{"formula": "Pt1 S4 Sn1", "sg": "P2/m", "xc": "LDA", "remark": "doubtful: it relaxed to a cell whose proportions differ from the given one's by over 8%", "electron effective mass [mₑ]": 0.47}
{"formula": "F4 Sn1", "sg": "C2/c", "xc": "rVV10", "electron effective mass [mₑ]": 0.42}
{"formula": "C18H10Cl2O2S2", "sg": "P21/c", "xc": "r²SCAN+D3(BJ)", "electron effective mass [mₑ]": 1.56}
{"formula": "Al3AuO6", "sg": "P-1", "case": "at 2 GPa", "xc": "SCAN+rVV10", "electron effective mass [mₑ]": 2.32}